Simulation summary

GeSi2N4 (space group Cc), -2.25% biaxial strain in the (001) plane, other dimensions held by PBEsol -> strain-induced change in total energy 19.99 meV per atom, ⟨σ_∥⟩ (tension positive) -14.32 GPa
B2 rhodium aluminide (space group Pm-3m), P = 5 GPa by rSCAN -> electronic density of states near the Fermi level (within about 0.2 eV) 0.243 states/eV per atom, ⟨v_F⟩ 6.199 10⁵ m/s
InGaAl2O6 (space group R3), +1.6% biaxial strain in the (0001) plane, other dimensions held by HSE06@PBE -> calculated band gap 4.20 eV
ordered Ga0.2Al0.8P (space group Imm2) by LDA -> lowest optical-branch frequency at the BZ center (negative for an imaginary mode) 89.38 cm-1
ordered Sn0.5Ge0.25Si0.25 (space group P-4m2) by PET-MAD-S 1.6 (machine-learned potential) -> formation enthalpy 0.09 eV/atom
PtCuAl2 (space group P-3m1) by PBE -> electronic density of states near the Fermi level (within about 0.2 eV) 0.394 states/eV per atom, ⟨v_F⟩ 8.656 10⁵ m/s
MnFeNi6 (space group P4/mmm) by PET-OMat-S (machine-learned potential) -> elastic stiffness coefficient c44 134.3 GPa, ν_H 0.268, longitudinal sound velocity v_l (polycrystalline) 5.844 km/s, S-wave velocity of the polycrystalline material 3.290 km/s, Debye temperature (elastic) 487.7 K
Ba2TiSnO6 (space group P4/mmm), under biaxial strain of +2% in the (110) plane by r2SCAN -> relative change in the (110) interplanar spacing -1.276 %
Be3ZnS2Se2 (space group I4/mmm) by PET-OMAD-S (machine-learned potential) -> lowest optical-branch frequency at the BZ center (negative for an imaginary mode) -330.0 cm-1
InGa3O6 (space group Cm), +3% biaxial strain in the (010) plane by PBE -> m_e* 0.19 m_0
Y3Co13Si2 (space group P6/mmm) by PBE -> max. atomic spin moment m_s 1.610 Bohr magnetons
Sr2MgSn2O7 (space group P-421m) by HSE03 -> calculated band gap 3.70 eV
β-silicon nitride by PBE+D3 (remark: doubtful: it includes the strain energy of another functional's geometry) -> total energy with respect to the Fd-3m structure -85.63 meV per atom
CoFeNi6 (space group Fm-3m) by PET-OMat-S (machine-learned potential) -> bulk modulus 169 GPa
Y2InPb5 (space group I4/mmm) by LDA -> electronic density of states near the Fermi level (within about 0.2 eV) 0.578 states/eV per atom
1T-tin(IV) selenide by PBE+rVV10L -> lowest optical-branch frequency at the BZ center (negative for an imaginary mode) 115.6 cm-1